Simulation summary

* Si on C's site near the interface of SiO2 on 4H-SiC(1-100), 1.0 Å into the 4H-SiC from interface 2, at a site bonded to 4 Si: HISS (remark: one site in one model; the same calculation in HSE06 missed its lab check) ε(+1/0) − E_VBM, 4H-SiC 0.61 eV